Simulation summary

1. transition state of the gas-phase silylation Ir(cod)Cp + SiH4 → Ir(SiH3)(cod) + CpH, singlet path, step 1 of 2; cod: 1,5-cyclooctadiene: ωB97X-D3(BJ) Ir–C distance (bond broken in the reaction) 2.18 Å, iridium-carbon bond order from Mayer analysis for the bond that the reaction breaks 1.58, H–Si distance (bond broken in the reaction) 1.50 Å, hydrogen-silicon bond order from Mayer analysis for the bond that the reaction breaks 0.81, Ir–Si distance (bond formed in the reaction) 2.99 Å, iridium-silicon bond order from Mayer analysis for the bond that the reaction forms 0.18